DFT results

PBEsol run on MgAc2O4 in I4/mmm finished: frequency of the lowest Γ-point optical mode (negative values denote imaginary frequencies) = 61.63 cm-1
HSE06 run on CsKS in P4_2/mmc finished: frequency of the lowest Γ-point optical mode (negative values denote imaginary frequencies) = 40.55 cm-1